First-principles data

Calculations on the reaction [C6H6N]* + WOCl4 → Cl* + [C6H6N]WOCl3 at a full inhibitor layer of aniline (bound by aniline → C6H6N* + ½ H2; 4.5 per nm²) on clean (100) surface of TiN (A = 1.78 nm², P = 10 Pa) with transition-state theory on rev-vdW-DF2//r²SCAN+rVV10 (remark: not checked against measurements; from a constrained structure, not a true saddle; the top may be a constrained point on the way into the layer; with estimated vibrations) yield a log10 of the reaction probability per collision (400 °C) of -15.0.
Calculations on the reaction Mo(NMe2)3* + H2 → MoH(NMe2)2* + HNMe2 on methylated amorphous SiO2 (a model of SiOCH), with 2.8 Si-CH3 and 1.4 OH per nm², carrying the product of O-H* + Mo(NMe2)4 → O-Mo(NMe2)3* + HNMe2 (1.45 nm² cell, gas at 10 Pa) with transition-state theory on HSE06-D3(BJ)//r²SCAN+rVV10 (remark: not checked against measurements; one patch of a glass that a learned potential made; the reference surface isn't in its lowest form; the reference surface relaxed to a lower form; the slab may have a lower form) yield a log10 of the reaction probability per collision (250 °C) of -13.5.